Calculated properties

According to hybrid DFT (HSE06), an O vacancy in the interfacial region between an amorphous Al2O3 film and the ZnO(11-20) substrate (site in the amorphous Al2O3 film, 4.2 Å off interface 1, CN = 3 (Al)) (remark: one site in one model; shallow levels aren't counted; a lower structure may be missing) has a charge state stable throughout the band gap of ZnO of 2 e.